DFT results

| formula | space group | system | functional | mean distance from Pb to its nearest neighbour [Å] | mean distance from Sn to its nearest neighbour [Å] |
|---|---|---|---|---|---|
| PbSnSTe | Pm | 1 + 1 superlattice | GGA-PBE | 2.800 | 2.750 |